DFT results

Formula & System & Method & Remark & d_min(Ag–C), q = +2 [Å] \\
\hline
beta-silicon carbide & interstitial silver & r²SCAN & this charge state isn't settled & 1.99 \\